DFT results

| Compound | Symmetry | Method | Remark | Highest-frequency Γ mode without LO–TO splitting [cm⁻¹] |
|---|---|---|---|---|
| PtCs2Br6 | Fm-3m | PBE | without LO-TO splitting | 218 |